Simulation summary

ωB97M-V/SMD//B3LYP-D4 gives the aqueous cleavage of the B-O bond of B(OH)2-OSi(OH)3 (a cluster model of borosilicate glass) by two HF (3 further explicit waters, etchant at 1 mol/L, its parts already together, associative path) (remark: this method missed its lab check) an electronic energy of the product complex relative to the separated reactants of -77.5 kJ/mol.
HSE06 hybrid DFT predicts that V$_\text{La}$ in rhombohedral perovskite AlLaO$_{3}$ (in its lowest form at each charge) (remark: rough, as the host's stress is far from linear; the supercell may bias an open shell's anisotropy; not checked against measurements) has a lowest principal value of the elastic dipole (positive if it expands the crystal) (charge -2, Fermi level at the valence band top) of -7.3 eV, a middle principal value of the elastic dipole (positive if it expands the crystal) (charge -2, Fermi level at the valence band top) of 2.5 eV and a highest principal value of the elastic dipole (positive if it expands the crystal) (charge -2, Fermi level at the valence band top) of 5.1 eV.
r2SCAN+rVV10 predicts that bilayer SnSe$_{2}$ in antiparallel alignment as it slides from the AbC AcB to the AbC BaC configuration (under a vertical pressure of 4 GPa, sites lettered from the bottom, anions in capitals) (remark: not checked against measurements) has a lattice constant (fixed at the lone layer's) of 3.816 Å, a change in the electrostatic potential step (vacuum above minus below) of -100.5 mV, a switchable 2D polarization (half the magnitude of the change in the vertical dipole per area) of 0.445 pC/m, a sliding barrier of 61.06 meV per unit cell, a sliding barrier per area of 4.843 meV/Å² and a peak interlayer shear stress of 1089 MPa.
rev-vdW-DF2//r2SCAN+rVV10 predicts that the reaction HI(g) → I(surface) + 1/2 H2(g) on I adsorbed on clean Al(111), coverage 4.8 nm⁻² (0.83 nm² cell) (remark: r2SCAN+rVV10 missed its lab check) has a mean reaction energy (from zero up to this coverage) of -1.38 eV.
PBEsol on r2SCAN geometries predicts that a struck O lattice atom in hafnium oxide (HfO$_{2}$) (monoclinic baddeleyite structure, axes a < b < c, β = 99°, bonded to 3 Hf, 192-atom cell at 0 K, kicked along [-1 -0.35 0.36], 68° from pointing at a bonded neighbour, on a line that passes 0.8 Å from the Hf atom 3.5 Å ahead, one trajectory after a recoil of 35.7 eV) (remark: not checked against measurements) has an energy stored in the relaxed damage of 4.85 eV.
HISS gives Ni$_\text{Ge}$ in Ge-I (net spin 1 μB at charge -1 and 2 μB at charge -2) (remark: the spin is unsure; from an extrapolated curve; such barriers missed their lab check, and real ones can be far lower) a classical capture barrier from the configuration-coordinate curves (hole capture at charge -2) of 0.49 eV.
r2SCAN ΔSCF on HSE06 geometries predicts that the mean line of the regular Si atoms inside the amorphous SiO2 in a stack of nitrided 4H-SiC/SiO$_{2}$ stack with (0001) and (000-1) interfaces (remark: one small model of the interface; includes this model's interface dipole) has a core-level Si 2p binding energy (from the valence band maximum of 4H-SiC, calibrated to one measured line) of 102.29 eV.
HSE06 on r2SCAN+rVV10 geometries predicts that monoclinic P21/c ZrO$_{2}$ with 6.25% cation-site Mn doping and 3.12% of O sites vacant for charge compensation (stress-free, one quasi-random Zr30Mn2O62 cell) (remark: not checked against measurements) has a calculated band gap (counting any defect levels) of 3.74 eV.
ωB97M-V//PBE0-D3(BJ) gives the gas-phase reaction Al(N(CH3)2)2Cp → Al(CH3NCH2)Cp + HN(CH3)2 (remark: this method missed its lab check on main-group barriers; the saddle lies below the separated products) an activation enthalpy at 298 K (one step) of 212.9 kJ/mol.
transition-state theory on r2SCAN+rVV10 gives the reaction N-H* + Ru(EtCp)(dmpd) → N-Ru(dmpd)* + EtCpH (Ru(EtCp)(dmpd) = (2,4-dimethylpentadienyl)(ethylcyclopentadienyl)ruthenium) on AlN(0001), with NH2 on three in four of the top Al atoms and NH3 on the rest (1.00 nm² cell, gas at 10 Pa) (remark: this method missed its lab check on sticking probabilities; an upper limit; crowded by its periodic images; the polar slab has an unscreened field; with estimated vibrations) a log10 of the net rate per site in s⁻¹, ignoring competing reactions (150 °C) of -32.7, a log10 of the net rate per site in s⁻¹, ignoring competing reactions (250 °C) of -26.7, a log10 of the net rate per site in s⁻¹, ignoring competing reactions (350 °C) of -22.6 and a log10 of the net rate per site in s⁻¹, ignoring competing reactions (450 °C) of -19.6.
LAK on r2SCAN geometries predicts that an O atom (bonded to 2 In, 1 Ga and 1 Zn; 3.88 Å from the defect) at an O vacancy holding one H (charge -1; as H on metal; the missing O was bonded to 3 In; nearest metals In at 1.4 Å, In at 2.1 Å, In at 2.3 Å, Zn at 2.9 Å and Zn at 3.3 Å) in amorphous In-Ga-Zn oxide (In:Ga:Zn = 4:2:3) (remark: such values missed their lab check; a learned potential made the glass; it may ionize in a larger cell; metals trap two of the electrons, and in HSE06 such forms are almost never as stable as charge +1) has a quadrupole coupling C_Q of ¹⁷O of -3.02 MHz.
ωB97M-V//ωB97X-D3(BJ) gives the gas-phase dissociative electron attachment e⁻ + Si(iPr)F3 → Si(iPr)F2 + F⁻ (remark: not checked against measurements) a thermochemical threshold energy at 0 K of 3.70 eV.
RPBE on r2SCAN geometries gives a struck Si lattice atom in Si (Fd-3m) (bonded to 4 Si, 144-atom cell at 0 K, kicked along [0.78 0.26 1], 25° from pointing at a bonded neighbour, on a line that passes 0.9 Å from the Si atom 3.7 Å ahead, one trajectory after a recoil of 20.6 eV) (remark: not checked against measurements) a potential energy over the perfect crystal's (at the trajectory's highest frame) of 16.16 eV.
r2SCAN+rVV10//rev-vdW-DF2 predicts that the reaction CH2OH* → HCHO* + H* on Al-terminated θ-CuAl2(001) (remark: the same calculation in rev-vdW-DF2 missed its lab check) has an activation barrier from the adsorbed reactant of 0.49 eV.
HSE06 hybrid DFT predicts that Ga on Hf's site in HfZrO4 (Pc) (polar orthorhombic phase, Hf and Zr in alternate (001) planes, charge +1, spin 1, about C1 symmetry, nucleus: O with 1 Ga at 1.95 Å and 2 Zr at 2.05 to 2.20 Å, 2.73 Å from the atom with the most spin) (remark: a lower, rearranged state exists) has a principal ¹⁷O hyperfine value (smallest in size) of 0.06 MHz, a principal ¹⁷O hyperfine value (middle in size) of 1.04 MHz, a principal ¹⁷O hyperfine value (largest in size) of -9.70 MHz and a core-polarization part of the isotropic ¹⁷O hyperfine coupling of 2.96 MHz.
ωB97M-V/SMD//B3LYP-D4 predicts that the second intermediate in the aqueous cleavage of the Si-O bond of Si(CH=CH2)(OH)2-OSiH3 (a cluster model of a low-k film or a silane's monolayer) by H3PO4 (3 further explicit waters, etchant at 1 mol/L, associative path; at this point: adduct) has a Si-O Wiberg bond order (bond to the leaving group) of 0.32, an intrinsic atomic orbital charge on the central Si of 1.76 e and an intrinsic atomic orbital charge on the leaving O of -0.84 e.